First-principles data

LDA run on hexagonal manganese(II) carbodiimide (space group P63/mmc, hexagonal) (remark: not the ground state) finished: largest local magnetic moment (spin contribution) = 4.086 μB
HSE06 run on monoclinic CsVAs2O7 (space group C2, monoclinic), (010)-plane biaxial strain: +4.5% finished: largest local magnetic moment (spin contribution) = 1.878 μB
PBEsol run on MnGe2SeTe2 (space group Immm) (remark: not the ground state) finished: largest local magnetic moment (spin contribution) = 4.174 μB
r2SCAN run on rhombohedral ScCuF6 (space group R-3m, rhombohedral) finished: largest local magnetic moment (spin contribution) = 1.152 μB
r2SCAN+rVV10 run on KCr2F7 (space group Cmmm) (remark: not the ground state) finished: largest local magnetic moment (spin contribution) = 2.562 μB
HSE06 run on LaIrNbO6 (space group P-31c) finished: largest local magnetic moment (spin contribution) = 0.731 μB
r2SCAN run on tetragonal PrSCl (space group P4/nmm, tetragonal) finished: largest local magnetic moment (spin contribution) = 1.870 μB
r2SCAN run on trigonal Ba2PbMnO6 (space group P-3m1, trigonal), up-up-down magnetic order finished: largest local magnetic moment (spin contribution) = 2.835 μB